At the r2SCAN level, an O atom (neighbours Ga at 1.88 Å (which has 5 O), Zn at 2.10 Å (5 O), In at 2.14 Å (5 O), In at 2.35 Å (5 O); 2.62 Å from the defect) at an O vacancy (charge 0; the missing O was bonded to 3 In and 1 Zn; nearest metals Zn at 1.6 Å, In at 2.0 Å, In at 2.3 Å, In at 2.5 Å and Zn at 3.0 Å) in a-InGaZnO4 (remark: not checked against measurements; a learned potential made the glass; with the core hole its sign may differ) shows an initial-state O 1s binding-energy shift (relative to its element's mean in the defect-free film) of 0.22 eV and an initial-state O 1s binding-energy shift (relative to the same atom without the defect) of 0.29 eV.